{"formula": "OH-terminated α-cristobalite SiO2(101) with 4.9 single Si-OH groups per nm²", "case": "band of the antisymmetric Ti-Cl stretch of Cl bonded to Ti (mixed with the bend of OH bonded to Hf and Ti; skeletal bend at Ti bonded to three Cl and two O; the lower in wavenumber of 2 such; one mode per cell) at the reacting site after the step Hf-O-H* + TiCl4 → Hf-O-TiCl3* + HCl (earlier: HfCl4 binds at O-H and loses Cl as HCl, then H2O replaces the grafted group's Cl with OH, releasing HCl (three times)), 1.6 nm² cell", "xc": "r2SCAN+rVV10", "remark": "such values missed their lab check in r2SCAN+rVV10; the product may have lower forms", "harmonic wavenumber [cm⁻¹]": 463}
{"formula": "a-In-Ga-O (cation ratio In:Ga = 1:5)", "case": "O atom (neighbours Ga at 1.88 Å (which has 4 O), Ga at 1.88 Å (4 O), Ga at 1.94 Å (4 O); 2.22 Å from the defect) at an O vacancy (charge +2; the missing O was bonded to 2 In and 2 Ga; nearest metals Ga at 1.7 Å, Ga at 2.2 Å, In at 2.5 Å, In at 2.9 Å and Ga at 3.1 Å), 1 eV broadening, energy scale calibrated to ZnO's measured peak", "xc": "r2SCAN with a full core hole", "remark": "such values missed their lab check; a learned potential made the glass; includes a lasting rearrangement of the glass", "photon energy at which the O K-edge absorption cross section first reaches 0.25 Mb [eV]": 533.18, "centre of gravity of the oxygen K-edge X-ray absorption spectrum over 528–548 eV [eV]": 538.65, "O K-edge XANES peak energy (peak 1 of 2) [eV]": 535.0, "O K-edge absorption peak energy (2nd of 2 peaks) [eV]": 544.1}
{"formula": "gaseous RhFCl", "case": "name: chlorofluororhodium", "xc": "binary-encounter-Bethe (BEB) theory on G0W0 levels//ωB97X-D3(BJ)", "remark": "not checked against measurements", "Maxwellian electron-impact ionization rate coefficient at Te = 2 eV [m³/s]": 1.7e-16, "Maxwellian electron-impact ionization rate coefficient at Te = 3 eV [m³/s]": 1.7e-15, "Maxwellian electron-impact ionization rate coefficient at Te = 5 eV [m³/s]": 1.2e-14, "Maxwellian electron-impact ionization rate coefficient at Te = 10 eV [m³/s]": 6.5e-14}
{"formula": "zinc blende AlN with Be on 25% of the cation sites and Hf on 25% of the cation sites", "case": "stress-free, one quasi-random Al24Be12Hf12N48 cell", "xc": "r2SCAN+rVV10", "remark": "the same calculation in HSE06 missed its lab check", "computed band gap (counting any defect levels) [eV]": 2.32}
{"formula": "wurtzite BeO", "sg": "P63mc", "case": "F on O's site, charge +1", "xc": "r2SCAN + T-matrix", "remark": "not checked against measurements; the defect's scattering is probably a little low; a charged defect's resonance can depend on the cell's size", "lowest frequency of resonant phonon scattering, identified from phase shifts, sharp or broad [THz]": 7.1}
{"formula": "gaseous MnI(CO)5", "case": "name: pentacarbonyliodomanganese", "xc": "G0W0@ωB97X-D3(BJ)//ωB97X-D3(BJ)", "remark": "not checked against measurements", "BE of occupied level 7 (levels counted from the highest, degeneracies grouped) [eV]": 15.4, "BE of occupied level 8 (levels counted from the highest, degeneracies grouped) [eV]": 16.4, "BE of occupied level 9 (levels counted from the highest, degeneracies grouped) [eV]": 16.9, "BE of occupied level 10 (levels counted from the highest, degeneracies grouped) [eV]": 17.1, "BE of occupied level 11 (levels counted from the highest, degeneracies grouped) [eV]": 17.6, "BE of occupied level 12 (levels counted from the highest, degeneracies grouped) [eV]": 19.5}
{"formula": "a-Ga-Zn-O (cation ratio Ga:Zn = 1:5)", "case": "Zn atom (bonded to 3 O; to 4 O without the defect; 3.00 Å from the defect) at interstitial H (charge -1; as H on metal; nearest metals Zn at 1.6 Å, Zn at 1.8 Å, Zn at 3.0 Å, Zn at 3.0 Å and Zn at 3.2 Å)", "xc": "LAK on r2SCAN geometries", "remark": "such values missed their lab check; a learned potential made the glass; usually not the lowest form at this charge", "zinc-67 quadrupolar coupling C_Q [MHz]": 51.3}
{"formula": "amorphous phase of In-Ga-Zn-O with 1:2:1 cation stoichiometry", "case": "O atom (bonded to 1 In, 1 Ga and 2 Zn at 1.88 to 2.32 Å) (the higher in coupling of 2 such), defect-free, quenched sample 5", "xc": "r2SCAN with semicore states", "remark": "such values missed their lab check; a learned potential made the glass", "¹⁷O quadrupolar coupling constant C_Q [MHz]": -2.05}
{"formula": "adsorbate-free Ir (111) facet", "case": "Ta atom (in C8H24N4Ta; bonded to 4 N, and to 2 Ir of the surface) of the adsorbed product of the step Ta(NMe2)5 → Ta(NMe2)4* + NMe2*, coverage 0.98 per nm²", "xc": "r2SCAN ΔSCF on r2SCAN+rVV10 geometries", "remark": "not checked against measurements; the product may have lower forms; less sure for a transition metal in a compound", "core-level Ta 4f7/2 binding-energy shift (relative to Ta bonded to 5 N in gaseous Ta(NMe2)5, after adding the adsorbate-free surface's work function) [eV]": 0.38, "initial-state part of the Ta 4f7/2 shift (relative to Ta bonded to 5 N in gaseous Ta(NMe2)5, after adding the adsorbate-free surface's work function) [eV]": 2.80, "final-state (screening) part of the Ta 4f7/2 shift (relative to Ta bonded to 5 N in gaseous Ta(NMe2)5, after adding the adsorbate-free surface's work function) [eV]": -2.42}
{"formula": "a-In-Zn-O (cation ratio In:Zn = 5:1)", "case": "O atom (neighbours Zn at 1.89 Å (which has 4 O), In at 2.07 Å (5 O), In at 2.14 Å (5 O), In at 2.34 Å (4 O); 2.79 Å from the defect) at an O vacancy (charge 0; the missing O was bonded to 3 In; nearest metals In at 1.5 Å, In at 1.9 Å, In at 2.7 Å, In at 2.8 Å and Zn at 2.9 Å), 1 eV broadening, energy scale calibrated to ZnO's measured peak", "xc": "r2SCAN with a full core hole", "remark": "such values missed their lab check; a learned potential made the glass", "photon energy at which the O K-edge absorption cross section first reaches 0.25 Mb [eV]": 531.43, "centre of gravity of the oxygen K-edge X-ray absorption spectrum over 528–548 eV [eV]": 538.60, "O K-edge XANES peak energy (peak 1 of 2) [eV]": 535.0, "O K-edge absorption peak energy (2nd of 2 peaks) [eV]": 538.2}
{"formula": "an As vacancy near the interface of pseudomorphic Al0.25Ga0.75As on GaAs(001)", "case": "2.1 Å into the Al0.25Ga0.75As from interface 1, at a site bonded to 1 Al + 3 Ga", "xc": "HSE06", "remark": "one site in one model", "total spin moment in charge state +3 [μB]": 0.00, "shortest Ga-Ga distance across the vacancy in charge state +3 [Å]": 4.87}
{"formula": "a-In-Ga-O (cation ratio In:Ga = 1:2)", "case": "O atom (neighbours In at 1.99 Å (which has 4 O), In at 2.02 Å (5 O), Ga at 2.05 Å (5 O); 2.85 Å from the defect) at an O vacancy (charge +2; the missing O was bonded to 1 In and 2 Ga; nearest metals Ga at 2.4 Å, In at 2.5 Å, Ga at 2.5 Å, In at 3.1 Å and Ga at 3.6 Å)", "xc": "LAK on r2SCAN geometries", "remark": "such values missed their lab check; a learned potential made the glass; includes a lasting rearrangement of the glass", "¹⁷O quadrupolar coupling constant C_Q [MHz]": 4.83, "asymmetry parameter of the nuclear quadrupole interaction": 0.59}